DFT results

Within HSE06 ΔSCF on r²SCAN geometries, a zirconium self-interstitial (Zr_i) in monoclinic zirconia (charge +4, atom: Zr with 7 O at 2.08 to 2.22 Å, 3.3 Å from the defect) (remark: such values missed their lab check, which had only other elements) is found to have a Zr 3d binding energy shift with respect to the pristine bulk of 0.86 eV.